Calculated properties

| crystal | case | functional | remark | net areal density of Mo atoms added per cycle at 200 °C [atoms/nm²] | net areal density of Mo atoms added per cycle at 300 °C [atoms/nm²] | net areal density of Mo atoms added per cycle at 400 °C [atoms/nm²] |
|---|---|---|---|---|---|---|
| Mo growth on Mo(110) by thermal ALD, half-cycle A: MoOCl4, half-cycle B: SiH4 | doses: 10 Pa for 2 s then 100 Pa for 10 s, with 5 s purges | a mean-field microkinetic model on optB88-vdW//rev-vdW-DF2 (worse than guessing on published processes) | this model missed its lab check; saturation is unsure, as dense layers rebuild the surface; no growth of Mo, with solid Si favoured; that may be false, as this functional puts deposition too far uphill | 0.00 | 0.00 | 0.00 |